Computed values

gaseous PdO(OH)⁺, triplet, cation of: hydroxooxopalladium
functional: ωB97X-D3(BJ)
ZPE: 0.338 eV

gaseous COF2⁺, doublet, cation of: carbonyl fluoride
functional: ωB97X-D3(BJ)
ZPE: 0.378 eV

gaseous TaF5(C2H4)⁻, doublet, anion of: (ethylene)pentafluorotantalum
functional: ωB97X-D3(BJ)
ZPE: 1.723 eV

gaseous InH(OtBu)⁺, singlet, cation of: (tert-butoxo)hydridoindium
functional: ωB97X-D3(BJ)
ZPE: 3.602 eV

gaseous InMe(SiH3)⁻, singlet, anion of: methyl(silyl)indium
functional: ωB97X-D3(BJ)
ZPE: 1.532 eV

gaseous Fe(O2CH)2⁺, sextet, cation of: bis(formato)iron
functional: ωB97X-D3(BJ)
ZPE: 1.316 eV

gaseous SiMe3(vinyl), name: vinyltrimethylsilane
functional: ωB97X-D3(BJ)
ZPE: 4.198 eV

gaseous IrF5, name: iridium pentafluoride
functional: ωB97X-D3(BJ)
ZPE: 0.307 eV
lowest vibrational frequency in the harmonic approximation: 112 cm⁻¹
ω$_{max}$ (harmonic): 751 cm⁻¹

gaseous NiBr2, name: nickel dibromide
functional: ωB97X-D3(BJ)
ZPE: 0.047 eV

gaseous TaCl5(thf)⁺, doublet, cation of: pentachloro(tetrahydrofuran)tantalum
functional: ωB97X-D3(BJ)
ZPE: 3.467 eV

gaseous AlMe(vinyl), name: methyl(vinyl)aluminium
functional: ωB97X-D3(BJ)
ZPE: 2.101 eV

gaseous SeH(NMe2), name: (dimethylamido)hydridoselenium
functional: ωB97X-D3(BJ)
ZPE: 2.473 eV

gaseous Mo(CO)4(PH3), name: tetracarbonyl(phosphine)molybdenum
functional: ωB97X-D3(BJ)
ZPE: 1.672 eV

gaseous Pt(MeCp)⁺, singlet, cation of: (methylcyclopentadienyl)platinum
functional: ωB97X-D3(BJ)
ZPE: 3.043 eV

gaseous Ba(OH)⁺, singlet, cation of: hydroxobarium
functional: ωB97X-D3(BJ)
ZPE: 0.339 eV

gaseous HfCl2(NMe2)2⁺, doublet, cation of: dichlorobis(dimethylamido)hafnium
functional: ωB97X-D3(BJ)
ZPE: 4.497 eV

gaseous Cu(thd), name: (2,2,6,6-tetramethyl-3,5-heptanedionato)copper
functional: ωB97X-D3(BJ)
ZPE: 7.737 eV

gaseous Cu(dmap), name: (1-dimethylamino-2-propoxo)copper
functional: ωB97X-D3(BJ)
ZPE: 4.703 eV

gaseous BMe2(iPr)⁺, doublet, cation of: isopropyldimethylborane
functional: ωB97X-D3(BJ)
ZPE: 4.577 eV

gaseous CH3CHF2, name: 1,1-difluoroethane
functional: ωB97X-D3(BJ)
ZPE: 1.658 eV
lowest vibrational frequency in the harmonic approximation: 239 cm⁻¹
ω$_{max}$ (harmonic): 3172 cm⁻¹

gaseous SnCl2⁻, doublet, anion of: tin dichloride
functional: ωB97X-D3(BJ)
ZPE: 0.041 eV

gaseous Y(OH)2⁻, singlet, anion of: dihydroxoyttrium
functional: ωB97X-D3(BJ)
ZPE: 0.626 eV
lowest vibrational frequency in the harmonic approximation: 100 cm⁻¹
ω$_{max}$ (harmonic): 4020 cm⁻¹

gaseous HfI(NMe2)3⁻, doublet, anion of: tris(dimethylamido)iodohafnium
functional: ωB97X-D3(BJ)
remark: the ion is at best metastable
ZPE: 6.622 eV

gaseous Pd(allyl)(OH), name: (allyl)(hydroxo)palladium
functional: ωB97X-D3(BJ)
ZPE: 2.307 eV

gaseous Ga(OAc)2⁻, singlet, rearranged, anion of: bis(acetato)gallium
functional: ωB97X-D3(BJ)
ZPE: 2.764 eV

gaseous MnOBr⁺, sextet, rearranged, cation of: bromooxomanganese
functional: ωB97X-D3(BJ)
ZPE: 0.090 eV

gaseous AlHF⁻, singlet, anion of: fluorohydridoaluminium
functional: ωB97X-D3(BJ)
ZPE: 0.166 eV

gaseous NiCl2(C2H4)⁺, doublet, rearranged, cation of: dichloro(ethylene)nickel
functional: ωB97X-D3(BJ)
ZPE: 1.577 eV

gaseous Pd(allyl), name: (allyl)palladium
functional: ωB97X-D3(BJ)
ZPE: 1.873 eV

gaseous CrO2, name: chromium dioxide
functional: ωB97X-D3(BJ)
ZPE: 0.148 eV

gaseous MoH, name: molybdenum monohydride
functional: ωB97X-D3(BJ)
ZPE: 0.109 eV
harmonic vibrational wavenumber: 1765 cm⁻¹

gaseous AlClI, name: chloroiodoaluminium
functional: ωB97X-D3(BJ)
ZPE: 0.062 eV